Computed values

We ran SG4 on a neutral Ga-on-Ti antisite in HfTiNi2Cu2Ga2 [P-4m2] (32-atom cell, from the pure elements) (remark: doubtful: it includes the strain energy of another functional's geometry) and found that its formation energy is 1.30 eV.
When a Hf dopant on a Nb site (Hf_Nb) in ZrNbV2Ge2 [No. 99] (substitution level 1/4) is calculated with mBEEF (remark: doubtful: it includes the strain energy of another functional's geometry), the substitution energy is -0.42 eV.
When a neutral Ga-site vacancy (V_Ga) (site 1 of 7) in Ga7P3As2Sb2 [No. 1] (relative to the pure elements, supercell of 28 atoms) is calculated with DFT-HSE06 (remark: doubtful: it includes the strain energy of another functional's geometry), the formation energy is 3.10 eV.
We ran B3PW91 on a Sb dopant on a S site (Sb_S) in galena (PbS) (dopant: Sb, 12.5%) (remark: doubtful) and found that its net spin moment of the cell is 0.000 μB and its largest spin moment on one atom is 0.000 μB.
When a Bi dopant on a Sn site (Bi_Sn) in Pd5Sn2 [No. 15] (substitution level 1/8) is calculated with r²SCAN-L, the density of states within about 0.4 eV of the Fermi level is 0.403 states/eV per atom.
We ran DFT-HSE06 on Na9Ag3Sb4O16 [No. 3] (remark: doubtful: the cell and its end members may not have kept one structure) and found that its energy of mixing from Ag3SbO4 and Na3SbO4 in the P4122 structure is 6.195 meV/atom.
We ran DFT-PBEsol on Ti2Ni2Ag [No. 127] and found that its density of states within about 0.4 eV of the Fermi level is 0.843 states/eV per atom.
We ran r²SCAN+rVV10 on V3Zn2N [No. 213] and found that its volume is 11.5 Å³/atom.
We ran DFT-HSE06 on Cu2NiSiO5 [C2/m] and found that its largest spin moment on one atom is 1.735 μB.
When the Mg4GaSn5(110) surface [No. 123] (d_slab = 7.1 Å) is calculated with PET-MAD-S 1.6 (machine-learned potential), the surface energy is 0.56 J/m2.
We ran MACE-MPA-0+D3(BJ) (machine-learned potential) on a neutral Hf vacancy (site 3 of 4) in Hf4SnS7Se3 [P3m1] (45-atom cell, from the pure elements) and found that its formation energy is 6.83 eV.
We ran HISS on the (11-20) surface of LaCoPoO6 [P312] (5.2 Å film) and found that its electron affinity is 4.94 eV.
When Sc2ZrNi4Si4 [Immm] is calculated with HSE12s, the density of states within about 0.4 eV of the Fermi level is 0.375 states/eV per atom.
When a neutral Ag-on-Ni antisite (next to 6 Te) in Ni2AgTe3 [P-3m1] (36-atom cell, from the pure elements) is calculated with TM (remark: doubtful: it includes the strain energy of another functional's geometry), the formation energy is 0.38 eV.
When a Pb dopant on an In site (Pb_In) in Yb2Pd2In [No. 127] (substitution level 1/6) is calculated with DFT-r2SCAN, the substitution energy is 0.19 eV.
When the PdAgO2(001) surface [No. 10] (d_slab = 19.6 Å) is calculated with DFT-r2SCAN, the mean distance to the nearest neighbour is 2.039 Å, the distance between the film's outermost nuclei is 18.45 Å and the shortest distance between two atoms is 1.986 Å.